DFT results

r2SCAN+rVV10 predicts that the reaction AlMe3 → C3H8Al* + H* (by C-H scission, on the surface's metal atoms; AlMe3 = trimethylaluminium) on clean TiN(100) surface (1.16 nm² cell) has a dTS(C–H) of the bond cleaved in the reaction of 1.80 angstrom, a TS imaginary frequency (lower bound) of 809 cm⁻¹ and a zero-point correction to the TS energy referenced to the separated reactants of -0.09 eV.
a collision-limit estimate on ωB97M(2)//PBE0-D3(BJ) predicts that the gas-phase reaction NbCl4(NH2) → NbCl4 + NH2 (remark: not checked against measurements) has an upper bound on log10(k∞/s⁻¹) at 200 °C of -12.8, an upper bound on log10(k∞/s⁻¹) at 300 °C of -7.4 and an upper bound on log10(k∞/s⁻¹) at 400 °C of -3.6.
one-shot HSE06 on r2SCAN+rVV10 orbitals and geometries predicts that a slab model of the monoclinic Hf0.5Zr0.5O2 (001) surface (P21/c, free-standing, 6 cation layers) (Hf and Zr in alternate planes, with 2 × (O added as a peroxide) on each face per 27 Å² cell) (remark: not checked against measurements; the k-mesh can miss a band edge) has an ionization potential (IP) at the face with the higher vacuum level of 8.47 eV, a lower of the two faces' vacuum levels minus the valence band edge energy of 8.44 eV, an electron affinity of the surface with the higher vacuum level of 3.88 eV, a χ (surface with lower E_vac) of 3.85 eV and a calculated bandgap energy (counting any surface states) of 4.6 eV.
transition-state theory on rev-vdW-DF2//r2SCAN+rVV10 predicts that the reaction O-Sn(NMe2)3* → O-Sn(NMe2)(NMeCH2)* + HNMe2 (hydrogen transfer between ligands; following O-H* + Sn(NMe2)4 → O-Sn(NMe2)3* + HNMe2; the grafted Sn is bonded to one O of the surface) on low-cristobalite SiO2(101) with 4.9 single silanol groups per square nanometre (1.63 nm² cell) (remark: not checked against measurements; a lower path may exist) has a common logarithm of the reaction rate constant over the barrier (s⁻¹) at T = 100 °C of -12.1, a common logarithm of the reaction rate constant over the barrier (s⁻¹) at T = 200 °C of -6.9, a common logarithm of the reaction rate constant over the barrier (s⁻¹) at T = 300 °C of -3.6 and a common logarithm of the reaction rate constant over the barrier (s⁻¹) at T = 400 °C of -1.2.
PBEsol ΔSCF on r2SCAN+rVV10 geometries gives a Zn atom (in HOZn; bonded to O, and to 3 O of the surface) of the adsorbed product of the step O-ZnEt* + H2O → O-Zn(OH)* + C2H6 (earlier: ZnEt2 binds at O-H and loses Et as C2H6) on a-InGaZnO4 functionalized with OH at 6.9 groups/nm² (coverage 0.86 per nm²) (remark: not checked against measurements; one small patch, and a learned potential made the glass; the surface is metastable, as it has a lower form; the product may have lower forms) a core-level Zn 2p3/2 binding-energy shift (relative to Zn bonded to 2 C in gaseous ZnEt2) of -1.66 eV.
HSE06-D3(BJ)//r2SCAN+rVV10 with a CCSD(T) cluster correction predicts that the etch step (*N)2(*NH)Si(SH) + HF(g) → (*N)2(*NH)SiF + H2S(g) (HF replacing SH) on β-Si3N4(0001) (NH2: 6.0 nm⁻², NH: 6.0 nm⁻²) (1.50 nm² cell) (remark: r2SCAN+rVV10 missed its lab check on barriers) has an activation energy Ea with respect to the adsorbed reactant state of 1.98 eV, a barrier height relative to the separated reactants of 1.63 eV and an E(TS) − E(adsorbed products) of 2.79 eV.
r2SCAN gives an O atom (bonded to 2 In and 1 Zn; 3.86 Å from the defect) at interstitial H (charge -1; as a hydroxyl; nearest metals Zn at 2.3 Å, Ga at 2.5 Å, Ga at 2.5 Å, Zn at 2.6 Å and Zn at 2.8 Å) in a-InGaZnO (In:Ga:Zn = 2:1:2) (remark: such values missed their lab check; a learned potential made the glass; metals trap two of the electrons, and in HSE06 such forms are almost never as stable as charge +1) a ¹⁷O quadrupolar coupling constant C_Q of 4.79 MHz and an EFG asymmetry parameter η of 0.43.
HSE06-D3(BJ)//r2SCAN+rVV10 predicts that the etch step *Ga + *OH + HF(g) + HF(g) → *Ga-F + HF(g) + H2O(g) (HF turning OH into H2O, with a second HF as the proton's relay) on GaN(10-10), with one OH on each top Ga and one H on each top N (0.99 nm² cell) (remark: not checked against measurements; a higher saddle may lie on the way; the saddle covers only a later part of the step) has an energy barrier measured from the path's initial state of 0.19 eV, a barrier height relative to the separated reactants of -1.20 eV and a ΔE_overall (maximum of later-state minus earlier-state energy, incl. desorption) of 1.19 eV.
r2SCAN on HSE06 geometries predicts that a B-vacancy complex (B(Si)–V(Si)) in c-silicon (charge -1, spin 1, about C3v symmetry, nucleus: Si with 4 Si at 2.36 to 2.37 Å, 2.37 Å from the atom with the most spin, mean of 6 alike) (remark: the isotropic part lacks core polarization) has a ²⁹Si isotropic hf coupling (Axx + Ayy + Azz)/3 of -11.5 MHz and an axial component b of the ²⁹Si hyperfine tensor (A∥ = a + 2b) of -2.16 MHz.
HSE06 on r2SCAN geometries gives an In atom (bonded to 6 O at 2.12 to 2.35 Å) in amorphous In-Ga-Zn oxide (In:Ga:Zn = 3:1:1) (defect-free, quenched sample 2) (remark: such values missed their lab check, which had only other elements; a learned potential made the glass) a quadrupole coupling constant C_Q of ¹¹⁵In of 174 MHz.
r2SCAN+rVV10//rev-vdW-DF2 predicts that the reaction Ru(CH3)Cp(CO)2(g) → Ru(s) + 5 C(s) + CO2(g) + 2 CH4(g) (remark: this method missed its lab check, putting depositions too far uphill) has an electronic energy change of the reaction, ΔE of -3.68 eV, a thermodynamic driving force as ΔG of reaction at 200 °C, each gas at 1 bar of -4.64 eV, a thermodynamic driving force as ΔG of reaction at 300 °C, each gas at 1 bar of -4.83 eV and a thermodynamic driving force as ΔG of reaction at 400 °C, each gas at 1 bar of -5.00 eV.
r2SCAN with HSE06 band edges predicts that a Zn-on-Al substitution (Zn(Al)) in YAG (YAG) (Ia-3d) (on the 24d site with 4 O neighbours at a mean 1.77 Å, in the growth that favours it most, with chemical potentials relative to the elements of -2.19 eV for Zn and -6.85 eV for Al) (remark: not checked against measurements) has a formation energy at the VBM for charge state +2 of 0.89 eV, a formation energy at the VBM for charge state -1 of 3.15 eV and an energy of defect formation with the Fermi level at the gap centre of 0.02 eV.
PBEsol predicts that C at the Σ13 (510) symmetric tilt grain boundary about [001] in bcc Mo (one solute atom per 0.76 nm²) (remark: only its sign in r2SCAN was checked against measurements) has a Rice-Wang change in work of separation per solute atom, solute left in its as-cleaved position (negative if embrittling) of 0.04 eV.
RPBE gives Ru migration by the vacancy mechanism in W (Im-3m) (path: the lowest for long-range travel, on W's site, paired with a vacancy of W) a migration barrier of 1.62 eV.
r2SCAN gives interstitial hydrogen in amorphous indium gallium zinc oxide (In:Ga:Zn = 4:2:3) (remark: a learned potential made the glass; not checked against measurements; leaves out levels buried in the valence band; some of its traps are shallow in r2SCAN, and may ionise in a larger cell) a standard deviation over sites of the filled Kohn-Sham defect level (charge -1, as a hydroxyl beside two trapped electrons) of 0.33 eV.
r2SCAN+rVV10 on rev-vdW-DF2 geometries gives an ordered monolayer of the amine C8H19N (R-NH2 → RNH2*, R = octyl) on bare monoclinic HfO2(-111) (remark: this kind of calculation missed its lab check) a more stable of the coverages 2.29 and 4.58 by energy per molecule of 2.29 molecules/nm².
PBEsol predicts that Si diffusion in fcc Cu (bulk) (remark: the same calculation in r2SCAN missed its lab check) has an energy of substitutional Si relative to the lowest-energy Si configuration there of 0.00 eV and an energy of the Si–vacancy pair on the Cu lattice sites above the Si ground-state configuration there of 1.14 eV.
harmonic transition-state theory on optB88-vdW//rev-vdW-DF2 gives CH2OH(ads) → CH2(ads) + OH(ads) on Al3Ti(110) with Al termination (remark: the same calculation in rev-vdW-DF2 missed its lab check on barriers) a log10(kf/s⁻¹) at 200 °C of 7.3, a log10(kf/s⁻¹) at 300 °C of 8.3, a log10(kf/s⁻¹) at 400 °C of 8.9 and a 300 °C reverse rate constant per site at unit coverages, log10(k/s⁻¹) of -5.7.
LC-ωPBE-D3(BJ)/SMD//B3LYP-D4 gives H3O⁺-mediated In–O bond hydrolysis in In(OH)2(H2O)–OIn(OH)2(H2O) (In2O3 cluster model) in aqueous solution (3 further explicit waters, etchant at 1 mol/L, hydrolysis) (remark: this method missed its lab check; includes the metal's uptake of water; the metal may hold too few waters; forms with a further bridge, which can be much lower, were left out) a ΔG(separated reactants → reactant complex) at 25 °C of -74.7 kJ/mol, a ΔGTS relative to the free reactants for In–O bond scission at 25 °C of -26.1 kJ/mol and a ΔG of the product complex vs. separated reactants (25 °C) of -48.4 kJ/mol.
LDA on r2SCAN+rVV10 geometries gives a freestanding (10-10)-oriented α-Al2O3 (corundum structure, R-3c) film 13 cation layers thick (indexed on a 4.8 × 4.8 × 13.0 Å cell, bare) (remark: not checked against measurements) a γ_surf (mean of both faces) of 2.6 J/m^2, an energy relative to the bulk α (corundum, R-3c) phase of 384.0 meV per cation and an unsigned vacuum potential jump ΔV_vac between opposite faces of 0.00 eV.
optB88-vdW//rev-vdW-DF2 gives the reaction step Ta(NH2)Br5(ad) → Ta(HBr)(NH)Br4(ad) over ε-TaN(10-11) with nitrogen termination (remark: this method puts whole depositions too far uphill) an energy of reaction with all species adsorbed separately of 1.41 eV.
HSE06//r2SCAN+rVV10 gives the removal of one surface atom as CH(g) on H-adsorbed diamond(100) (θ = 15.8 H/nm², clean starting surface: 2×1, symmetric dimers) (1.01 nm² cell) (remark: not checked against measurements; an upper bound; r2SCAN+rVV10's magnetism here may be an artefact) an energy of removal at the most favourable site found, using surface ligands where any are needed of 11.14 eV.
CCSD(T)//ωB97X-D3(BJ) predicts that the gas-phase dissociative electron attachment e⁻ + Ru(allyl)I → RuI + allyl⁻ (remark: not checked against measurements) has a 0 K thermochemical threshold energy of 2.79 eV.
PBEsol + transition-state theory with r2SCAN vibrations predicts that interstitial Al in LiAl (Fd-3m) (remark: the same calculation in r2SCAN missed its lab check on diffusion in compounds; its lowest form is Al on Li's site plus Li interstitial) has a base-10 logarithm of the defect diffusivity in cm²/s at 300 °C of -4.4.
r2SCAN+rVV10 gives a free-standing (10-11) film of 4 cation layers cut from hexagonal (P-3m1) La2O3 (indexed on a 3.9 × 3.9 × 6.1 Å cell, bare) (remark: not checked against measurements) an average surface M–O_3c bond length of 2.33 angstrom, an avg. Bader charge of surface O (CN = 3) of -1.35 e, an average surface M–O_4c bond length of 2.42 angstrom and an avg. Bader charge of surface O (CN = 4) of -1.34 e.
scalar-relativistic r2SCAN predicts that an isolated neutral B–Cr atom pair (lowest electronic state found, relative to the separate atoms) (remark: not checked against measurements) has an interaction energy at a separation of 0.1 Å of 8767.4 eV, an interaction energy at a separation of 0.125 Å of 6148.9 eV, an interaction energy at a separation of 0.15 Å of 4524.7 eV, an interaction energy at a separation of 0.2 Å of 2649.6 eV, an interaction energy at a separation of 0.25 Å of 1650.8 eV and an interaction energy at a separation of 0.3 Å of 1081.8 eV.
PBEsol predicts that B diffusing interstitially in magnesium oxide (Fm-3m) (path: the lowest for long-range travel, charge -1) (remark: not checked against measurements) has a migration barrier of 2.84 eV and a migration volume ΔVm = ∂Em/∂P of 2.5 Å3.
r2SCAN predicts that the Si adatom on Ru/Si-terminated Pnma Ru2Si(010) (ideal cut) (remark: this method missed its lab check on pure metals' adatoms; this ideal face wouldn't be stable in equilibrium) has a migration energy along [100] of 0.61 eV and an Em (⊥ [100]) of 1.58 eV.
r2SCAN predicts that Li-Zr co-doped wurtzite GaN with 4.17% Li and 8.33% Zr on the cation sites (stress-free, one quasi-random Ga42Zr4Li2N48 cell) (remark: the same calculation in r2SCAN+rVV10 missed its lab check) has a high-frequency relative permittivity ε∞ perpendicular to c of 5.61 and an out-of-plane optical dielectric constant (parallel to c) of 5.79.
rev-vdW-DF2 gives O adatom on free-standing monolayer GaSe (remark: the same atoms are lower as another defect; not checked against measurements) an E_form (neutral, from O2 gas) of -0.30 eV.
a collision-limit estimate on r2SCAN-D4//PBE0-D3(BJ) predicts that the gas-phase reaction SnH3(CF3) → SnH3 + CF3 (remark: not checked against measurements) has an upper bound on log10(k∞/s⁻¹) at 200 °C of -9.5, an upper bound on log10(k∞/s⁻¹) at 300 °C of -4.7 and an upper bound on log10(k∞/s⁻¹) at 400 °C of -1.3.
HSE06 gives Se on O's site in anatase TiO2 (I41/amd) (remark: an unsure finite-size correction; the host's gap is unsure) a transition level ε(6+/2+) measured from the VBM of 2.54 eV and a transition level ε(6+/2+) measured down from the CBM of 1.14 eV.